Simulation summary

Crystal & System & Method & Remark & Zn 1s XPS binding energy shift (initial-state approximation) referenced to the mean of all Zn sites in the defect-free film [eV] & Defect-induced initial-state shift in the Zn 1s binding energy of the same atom [eV] \\
\hline
amorphous multicomponent oxide with In, Ga and Zn cations in a mole ratio of 2:1:3 & Zn atom (bonded to 4 O; 2.85 Å from the defect) at an O vacancy holding two H (charge 0; as two H on metals; the missing O was bonded to 4 In; nearest metals In at 2.2 Å, In at 2.3 Å, In at 2.4 Å, In at 2.8 Å and Zn at 3.0 Å) & r²SCAN & not checked against measurements; a learned potential made the glass; with the core hole its sign may differ & -0.15 & -0.09 \\
amorphous Ga-Zn-O with Ga:Zn = 1:1 & Zn atom (bonded to 3 O and 1 H; to 4 O without the defect; 1.73 Å from the defect) at an O vacancy with one H 2.2 Å away (charge -1; as H on metal; the missing O was bonded to 1 Ga and 3 Zn; the metals nearest to the vacant site are Ga at 1.5 Å, Zn at 1.7 Å, Zn at 1.8 Å, Zn at 2.0 Å and Ga at 3.3 Å) & r²SCAN & not checked against measurements; a learned potential made the glass; metals trap two of the electrons; without the cell's charged background, about 0.2 eV higher per unit of positive charge; with the core hole its sign may differ & 0.40 & 0.73 \\
amorphous Ga-Zn-O with Ga:Zn = 1:2 & Zn atom (bonded to 4 O; 3.56 Å from the defect) at interstitial H (charge +1; as a hydroxyl; nearest metals Zn at 2.2 Å, Ga at 2.5 Å, Zn at 2.5 Å, Zn at 2.9 Å and Ga at 3.0 Å) & r²SCAN & not checked against measurements; a learned potential made the glass; without the cell's charged background, about 0.2 eV higher per unit of positive charge; with the core hole its sign may differ & -0.10 & 0.02 \\
amorphous Ga-Zn-O with Ga:Zn = 1:5 & Zn atom (bonded to 4 O; 3.39 Å from the defect) at an O vacancy (charge 0; the missing O was bonded to 1 Ga and 3 Zn; nearest metals Ga at 1.4 Å, Zn at 1.7 Å, Zn at 2.0 Å, Zn at 2.3 Å and Zn at 3.4 Å) & r²SCAN & not checked against measurements; a learned potential made the glass; with the core hole its sign may differ & 0.03 & 0.42 \\
amorphous In-Zn-O with In:Zn = 1:2 & Zn atom (bonded to 4 O; 3.67 Å from the defect) at an O vacancy holding one H (charge +1; as H on metal; the missing O was bonded to 1 In and 3 Zn; nearest metals Zn at 1.7 Å, Zn at 2.0 Å, Zn at 2.3 Å, In at 2.8 Å and In at 3.1 Å) & r²SCAN & not checked against measurements; a learned potential made the glass; includes a lasting rearrangement of the glass; without the cell's charged background, about 0.2 eV higher per unit of positive charge; with the core hole its sign may differ & 0.10 & 0.07 \\
amorphous multicomponent oxide with In, Ga and Zn cations in a mole ratio of 3:1:2 & Zn atom (bonded to 4 O; to 5 O without the defect; 2.47 Å from the defect) at an O vacancy holding two H (charge +2; as one H on metal and a hydroxyl; the missing O was bonded to 4 In; nearest metals In at 2.1 Å, In at 2.3 Å, In at 2.3 Å, In at 2.6 Å and Ga at 3.5 Å) & r²SCAN & not checked against measurements; a learned potential made the glass; without the cell's charged background, about 0.2 eV higher per unit of positive charge; with the core hole its sign may differ & 0.29 & 0.32 \\
InGaZnO4 (amorphous, quench rate = 3 K/ps) & Zn atom (bonded to 3 O; to 4 O without the defect; 1.64 Å from the defect) at an O vacancy (charge 0; the missing O was bonded to 1 In, 1 Ga and 1 Zn; nearest metals Ga at 1.6 Å, Zn at 1.6 Å, In at 1.9 Å, Ga at 3.5 Å and Ga at 3.6 Å) & r²SCAN & not checked against measurements; a learned potential made the glass; with the core hole its sign may differ & 0.83 & 1.08 \\
amorphous multicomponent oxide with In, Ga and Zn cations in a mole ratio of 1:2:1 & Zn atom (bonded to 5 O; to 4 O without the defect; 2.99 Å from the defect) at an O vacancy (charge +2; the missing O was bonded to 2 In and 1 Ga; nearest metals Ga at 2.4 Å, In at 2.4 Å, In at 2.4 Å, Zn at 3.0 Å and In at 3.6 Å) & r²SCAN & not checked against measurements; a learned potential made the glass; without the cell's charged background, about 0.2 eV higher per unit of positive charge; with the core hole its sign may differ & 0.02 & 0.09 \\
amorphous In-Ga-Zn oxide (In:Ga:Zn = 1:1:4) & Zn atom (bonded to 4 O; 3.76 Å from the defect) at an O vacancy (charge 0; the missing O was bonded to 2 In and 2 Zn; nearest metals In at 1.5 Å, Zn at 1.8 Å, Zn at 2.2 Å, Ga at 3.0 Å and In at 3.1 Å) & r²SCAN & not checked against measurements; a learned potential made the glass; with the core hole its sign may differ & -0.33 & -0.19 \\
amorphous multicomponent oxide with In, Ga and Zn cations in a mole ratio of 1:3:2 & Zn atom (bonded to 4 O and 1 H; to 5 O without the defect; 1.85 Å from the defect) at an O vacancy with one H 3.9 Å away (charge -1; as H on metal; the missing O was bonded to 1 Ga and 3 Zn; the metals nearest to the vacant site are Ga at 1.6 Å, Zn at 1.6 Å, Ga at 2.0 Å, Ga at 3.2 Å and Ga at 3.3 Å) & r²SCAN & not checked against measurements; a learned potential made the glass; it may ionize in a larger cell; metals trap two of the electrons, and in HSE06 such forms are almost never as stable as charge +1; without the cell's charged background, about 0.2 eV higher per unit of positive charge; with the core hole its sign may differ & -0.02 & 0.15 \\
amorphous In-Zn-O with In:Zn = 5:1 & Zn atom (bonded to 5 O; 3.21 Å from the defect) at an O vacancy holding two H (charge 0; as two H on metals; the missing O was bonded to 2 In and 1 Zn; nearest metals Zn at 1.9 Å, In at 2.2 Å, In at 2.4 Å, Zn at 3.2 Å and In at 3.4 Å) & r²SCAN & not checked against measurements; a learned potential made the glass; the structure isn't a minimum in HSE06; with the core hole its sign may differ & -0.03 & 0.16 \\
amorphous In-Zn-O with In:Zn = 1:1 & Zn atom (bonded to 4 O; 3.81 Å from the defect) at an O vacancy (charge +2; the missing O was bonded to 1 In and 3 Zn; nearest metals In at 1.9 Å, Zn at 2.2 Å, Zn at 2.6 Å, Zn at 3.0 Å and Zn at 3.3 Å) & r²SCAN & not checked against measurements; a learned potential made the glass; includes a lasting rearrangement of the glass; without the cell's charged background, about 0.2 eV higher per unit of positive charge; with the core hole its sign may differ & 0.21 & 0.30 \\
amorphous In-Zn-O with In:Zn = 1:5 & Zn atom (bonded to 3 O; 3.02 Å from the defect) at an O vacancy with one H 3.5 Å away (charge -1; as H on metal; the missing O was bonded to 1 In and 3 Zn; the metals nearest to the vacant site are In at 1.6 Å, Zn at 1.9 Å, Zn at 2.6 Å, Zn at 2.6 Å and Zn at 3.0 Å) & r²SCAN & not checked against measurements; a learned potential made the glass; metals trap two of the electrons, and in HSE06 such forms are almost never as stable as charge +1; includes a lasting rearrangement of the glass; without the cell's charged background, about 0.2 eV higher per unit of positive charge; with the core hole its sign may differ & 0.78 & 0.00 \\
amorphous multicomponent oxide with In, Ga and Zn cations in a mole ratio of 1:3:6 & Zn atom (bonded to 4 O; 2.87 Å from the defect) at interstitial H (charge -1; as H on metal; nearest metals Zn at 1.7 Å, Ga at 1.9 Å, Ga at 2.8 Å, In at 2.8 Å and Zn at 2.9 Å) & r²SCAN & not checked against measurements; a learned potential made the glass; usually not the lowest form at this charge; without the cell's charged background, about 0.2 eV higher per unit of positive charge; with the core hole its sign may differ & 0.29 & -0.02 \\
amorphous Ga-Zn oxide (Ga:Zn = 2:1) & Zn atom (bonded to 4 O; 3.71 Å from the defect) at an O vacancy holding one H (charge -1; as H on metal; the missing O was bonded to 3 Ga; nearest metals Ga at 1.2 Å, Ga at 1.8 Å, Ga at 2.8 Å, Ga at 2.9 Å and Zn at 3.5 Å) & r²SCAN & not checked against measurements; a learned potential made the glass; metals trap two of the electrons; without the cell's charged background, about 0.2 eV higher per unit of positive charge; with the core hole its sign may differ & -0.34 & -0.07 \\
amorphous In-Zn oxide (In:Zn = 2:1) & Zn atom (bonded to 4 O; 3.74 Å from the defect) at an O vacancy (charge +2; the missing O was bonded to 4 In; nearest metals In at 2.4 Å, In at 2.4 Å, In at 2.7 Å, In at 2.9 Å and Zn at 3.6 Å) & r²SCAN & not checked against measurements; a learned potential made the glass; without the cell's charged background, about 0.2 eV higher per unit of positive charge; with the core hole its sign may differ & -0.09 & 0.11 \\